crystal	system	functional	remark	result
bare (100) face of TiN	reaction [C4H10O3Si]H* + MoO2Cl2 → [C4H10O3Si]MoOCl2(OH)* at a full inhibitor layer of butyltrihydroxysilane (bound by Si(nBu)(OH)3 → SiC4H11O3* + ½ H2; 5.6 per nm²), 1.78 nm² surface unit cell	r²SCAN+rVV10	-	shorter reacting H–O bond distance at the saddle point 0.98 angstrom; TS H···O distance, longer reacting contact 1.73 angstrom; d(Mo–O) of the reacting pair at the TS 2.75 angstrom
amorphous form of Ga2O3	Ga atom (bonded to 5 O; to 4 O without the defect; 3.18 Å from the defect) at an O vacancy holding one H (charge -1; as H on metal; the missing O was bonded to 4 Ga; nearest metals Ga at 1.9 Å, Ga at 2.1 Å, Ga at 2.2 Å, Ga at 2.3 Å and Ga at 3.2 Å)	HSE06 on r²SCAN geometries	such values missed their lab check; a learned potential made the glass; metals trap two of the electrons, and in HSE06 such forms are almost never as stable as charge +1	⁷¹Ga quadrupolar coupling constant C_Q -18.7 MHz
SiCl4 on the bare InP(110) surface	molecularly adsorbed at 0.68 per nm²	ωB97M-V//r²SCAN+rVV10	the same calculation in r2SCAN+rVV10 missed its lab check; at best metastable, as a reacted form is lower in r2SCAN+rVV10	adsorption energy (negative if bound) -0.63 eV
gas-phase reaction HfBr(NMe2)3 → HfBr(NMe2)2 + NMe2	-	CCSD(T)//PBE0-D3(BJ)	not checked against measurements	BDE at 298 K 411.9 kJ/mol
C dangling bond (backed by three Si, a C adatom over a second-layer C) with N in place of the C near the interface of SiO2 on the polar faces of 4H-SiC	0.4 Å from interface 1 on the amorphous SiO2 side, Si-face (0001) 4H-SiC/SiO2 interface	TASK	one site in one model; the same calculation in HSE06 missed its lab check	+2/+1 trap level above the valence band edge of 4H-SiC 0.19 eV
surface reaction CHCHCHCCCHO(ads) + O(ads) → CCHCHCCCHO(ads) + OH(ads) on Rh(211)	-	rev-vdW-DF2	-	C-H separation at the saddle point for the dissociating bond 1.36 angstrom; transition-state H–O distance for the bond being formed 1.26 angstrom; modulus of the imaginary harmonic frequency of the transition structure on a rigid slab 1486 cm-1; net adsorbate charge at the transition state from Bader analysis -1.44 e; ZPE correction to the forward barrier -0.12 eV
a-InZnO (In:Zn = 1:2)	O atom (neighbours Zn at 1.92 Å (which has 4 O), Zn at 1.95 Å (4 O), In at 2.09 Å (6 O); 3.96 Å from the defect) at an O vacancy (charge 0; the missing O was bonded to 2 In and 2 Zn; nearest metals In at 1.5 Å, Zn at 1.9 Å, In at 2.6 Å, Zn at 3.0 Å and Zn at 3.0 Å)	LAK ΔSCF on r²SCAN geometries	not checked against measurements; a learned potential made the glass	O 1s chemical shift in binding energy, referenced to the average of all O sites in the defect-free film -0.68 eV
FSG (SiOF) with 7 at.% F (modeled as Si36F8O68)	one Ne atom, diffusion bottleneck in one simulation cell, ring of 8 Si + 8 O, center 1.78 Å from the nearest unperturbed host atom, closest contact d(Ne–F) = 2.37 Å	r²SCAN+rVV10	not checked against measurements; the glass is a bond-switching model; the top is approximate, as no saddle converged	bottleneck energy of the easiest permeation path through the glass, relative to the permeant in vacuum 0.33 eV; diffusion barrier (highest point on the lowest-barrier path through the glass, relative to the lowest-energy site) 0.48 eV; ZPE correction to the permeation barrier 0.02 eV
amorphous InGaZnO4 with a low mass density of 4.75 g cm⁻³	O atom (bonded to 1 In and 2 Ga; 2.50 Å from the defect) at an O vacancy holding one H (charge -1; as H on metal; the missing O was bonded to 1 In, 2 Ga and 1 Zn; nearest metals Ga at 1.9 Å, Ga at 2.2 Å, In at 2.3 Å, Ga at 2.9 Å and Zn at 3.0 Å)	HSE06 on r²SCAN geometries	such values missed their lab check; a learned potential made the glass; metals trap two of the electrons, and in HSE06 such forms are almost never as stable as charge +1	¹⁷O C_Q 5.67 MHz
conversion of surface-bound MoOF4 and AlH3 into surface-bound AlH3F and MoOF3 on Mo(110)	-	harmonic transition-state theory on rev-vdW-DF2	this method missed its lab check on barriers; a reactant or product has no intact minimum; further bonds break past the saddle	log10 of the forward rate constant in site⁻¹ s⁻¹ at 200 °C and unit coverages 8.4; log10 of the forward rate constant in site⁻¹ s⁻¹ at 300 °C and unit coverages 9.2; log10 of the forward rate constant in site⁻¹ s⁻¹ at 400 °C and unit coverages 9.7
TaH3Cp2 adsorbed on Si-terminated TaSi2(10-12)	-	RPBE//rev-vdW-DF2	the same calculation in rev-vdW-DF2 missed its lab check	adsorption energy E_ads (negative = bound) -0.03 eV; ΔE_f (vs. Ta(s), CH4(g), H2(g)) 12.29 eV
ferroelectric Pca2_1 Hf0.5Zr0.5O2(001) film sandwiched between Mo(110) electrodes under short-circuit conditions	8 cation planes thick, ordered alloy, bcc Mo strained to fit the film, abrupt single-domain model, polarization counted from cubic fluorite, with 1/6 O removed for each outermost cation at its top interface, polarized away from the top interface	RPBE on r²SCAN+rVV10 geometries	the same calculation in HSE06 missed its lab check	E_C − E_F at the interface that the polarisation points away from 1.50 eV; n-type Schottky barrier with polarisation pointing towards the interface 1.26 eV; Φ_p (P pointing away from the interface) 2.65 eV; hole Schottky barrier height with polarization pointing toward the interface 2.89 eV